Pd<sub>4</sub>Pt<sub>2</sub>Ge<sub>3</sub> (palladium platinum germanide) (space group Amm2)
functional: PET-OMat-S (machine-learned potential)
remark: doubtful: the cell and its end members may not have kept one structure
energy of mixing ΔE<sub>mix</sub> (reference states: Pt<sub>2</sub>Ge and Pd<sub>2</sub>Ge, both in space group P-62m): -33.68 meV atom⁻¹